{"compound": "amorphous Si3N4 with 4.3 NH2 and 4.3 NH per nm²", "system": "reaction N-H* + Hf(NMe2)4 → N-Hf(NMe2)3* + HNMe2 (Hf(NMe2)4 = tetrakis(dimethylamido)hafnium) at a full inhibitor layer of butanoic acid (bound by nPrCOOH + NH2* → C4H7O2* + NH3; 4.3 per nm²), 1.16 nm² cell, gas at 10 Pa", "method": "transition-state theory on optB88-vdW//r2SCAN+rVV10", "remark": "not checked against measurements; from a constrained structure, not a true saddle; its edge-sharing tetrahedra may be unusually reactive; one patch of a glass that a learned potential made; the slab has a lower form; with estimated vibrations", "log10 k_fwd (k_fwd in s⁻¹, adsorbed reactant) at 250 °C": -40.7}